Simulation summary

| formula | symmetry | method | remark | result |
|---|---|---|---|---|
| Hg2Cd2ZnSe5 | I-4m2 | HSEsol | - | magnetization M 0.00 μ_B/atom |
| ZnMg$_{2}$O$_{3}$ | #139 | r2SCAN | or more | highest hole effective mass in any crystal direction 50 m0 |
| Ta$_{2}$ZrN(001) surface | #129 | r2SCAN | - | O adsorption energy (r2SCAN) -0.715 eV |
| EuSbO$_{4}$ | #14 | r2SCAN+rVV10 | - | bulk modulus K 159 GPa |
| Zn$_{7}$MgAg$_{16}$Si$_{8}$Se$_{32}$ | #82 | r2SCANh | - | calculated density 5.31 g/cc; E$_{hull}$ (compound itself excluded from the hull) 2 meV atom⁻¹ |
| half-Heusler SnAuSc | - | r2SCAN+rVV10 | - | E$_{f}$ -0.86 eV/atom |
| Cd$_{5}$Te$_{4}$Se | #156 | r2SCAN | - | ion-clamped dielectric constant (r²SCAN) 7.20 |
| NdGaTe2 | R-3m | r2SCAN | 4f moments left out | magnetization M 0.00 μ_B/atom |